DFT results

formula  symmetry  system  experiment  functional  remark  work function [eV]
FeCrV$_{2}$  P4/mmm  (110) facet, 8.1 Å thick layer  -  DFT (PBEsol)  doubtful  4.82
MoNb  Cmmm  (010) facet, 11.5 Å thick layer  -  DFT-LDA  -  5.01
Al$_{3}$Cu$_{2}$  P$\bar{3}$m1  (10$\bar{1}$1) facet, 8.8 Å thick layer  -  DFT (PBEsol)  -  4.27
ZnNi  -  (110) surface slab, ~12 Å thick, outermost Zn replaced by Li  -  DFT-LDA  -  3.77
Ga$_{3}$As$_{2}$Sb  Imm2  (010) facet, 6.2 Å thick layer  -  DFT (PBEsol)  -  4.71
SnGe4C  P3m1  (11-20) surface, 3.9 Å film  -  r2SCAN meta-GGA  -  4.60
Zr$_{2}$Si (dizirconium silicide)  I4/mcm  (101) facet, 6.2 Å thick layer  -  DFT (PBEsol)  -  3.35
t-tellurium  -  (10$\bar{1}$1) facet, 9.5 Å thick layer  Te (P3121): work function = 4.7 eV (polycrystal, preferred literature value)  DFT (PBEsol)  -  4.37
GaSe  -  Hg substituting for Ga in a sheet, under -1% of biaxial strain in its plane, 12.5% Hg  -  DFT (PBEsol)  doubtful  5.82
GeSb$_{2}$SeTe$_{3}$  -  neutral missing Ge atom in a sheet, 28-atom simulation cell  -  DFT (PBE)  doubtful  5.79
Fe$_{2}$CsSiAs  I4mm  (100) facet, 7.3 Å thick layer  -  DFT (PBEsol)  -  3.12
AuPd  P$\bar{6}$m2  (11$\bar{2}$0) facet, 8.4 Å thick layer  -  DFT (PBE)  -  5.10
Au$_{4}$ZrLu  C2/m  (100) facet, 4.4 Å thick layer  -  r2SCAN meta-GGA  -  4.70
HfTe$_{2}$ (hafnium ditelluride)  P$\bar{3}$m1  2D sheet, layer count 5  -  r2SCAN meta-GGA  -  4.86
InSbSe$_{2}$Te  -  Sn replacing Sb in a sheet, doped with 25% tin  -  DFT (PBEsol)  doubtful  5.17
CrSi$_{2}$ (chromium disilicide)  I4/mmm  (110) facet, 6.5 Å thick layer  CrSi2 (P6222): work function = 3.9 eV (approximate mid-value of reported values)  DFT (PBEsol)  doubtful  4.35
W$_{2}$Si$_{3}$Ge  Amm2  (010) facet, 4.6 Å thick layer  -  DFT (PBE)  -  4.62
hcp hafnium  -  (10$\bar{1}$0) facet, 8.2 Å thick layer  Hf (P63/mmc): work function = 3.9 eV (commercially pure, 0.2-3% Zr)  DFT (PBEsol)  -  3.93
NiTiGe  Pnma  (001) facet, 10.6 Å thick layer  -  DFT (PBEsol)  -  3.96
HfNi2Si2  I4/mmm  (100) surface, 7.4 Å film  -  DFT (PBEsol)  -  4.75
TaP (tantalum phosphide)  P$\bar{6}$m2  (11$\bar{2}$0) facet, 9.9 Å thick layer  -  DFT-LDA  -  4.40
Ir$_{5}$Ru  C2/m  (100) facet, 8.8 Å thick layer  -  r2SCAN meta-GGA  -  5.45
Pt$_{2}$GeSi  P2$_{1}$/m  (010) facet, 7.3 Å thick layer  -  DFT (PBE)  -  4.69
TiPdSi2  Pmc21  (010) surface, 14.3 Å film  -  DFT-LDA  -  4.74